Computed values

InTi<sub>3</sub> [Pmmn, no. 59] was studied in PBEsol, where its E<sub>form</sub> equals -0.17 eV atom⁻¹.
AgIn<sub>3</sub>La<sub>3</sub>Rh<sub>2</sub> [P-62m, no. 189] was studied in r2SCAN+rVV10, where its E<sub>form</sub> equals -0.71 eV atom⁻¹.
Within SevenNet-l3i5 (machine-learned potential), Ba2La2CuAgO8 [Amm2] is found to have an E<sub>form</sub> of -2.07 eV atom⁻¹.
Cd<sub>2</sub>MgSe<sub>5</sub>Sn<sub>2</sub> [R3m, no. 160] was studied in MACE-MPA-0 (machine-learned potential), where its E<sub>form</sub> equals -0.60 eV atom⁻¹.
Within r2SCAN, AuCu<sub>4</sub>Pd<sub>3</sub>Sn<sub>4</sub> [I4mm, no. 107] is found to have an E<sub>form</sub> of -0.17 eV atom⁻¹.
Br<sub>2</sub>Cl<sub>2</sub>MnNa<sub>2</sub> [Pmm2, no. 25] was studied in r2SCAN, where its E<sub>form</sub> equals -1.78 eV atom⁻¹.
Within r2SCAN+SOC, AgAs<sub>2</sub>AuBa<sub>2</sub> [P-6m2, no. 187] (remark: doubtful: it includes the strain energy of another functional's geometry) is found to have an E<sub>form</sub> of -1.02 eV atom⁻¹.
Within r2SCAN+rVV10, Co<sub>5</sub>Ru<sub>2</sub> [R-3m, no. 166] (remark: doubtful: it includes the strain energy of another functional's geometry) is found to have an E<sub>form</sub> of 0.13 eV atom⁻¹.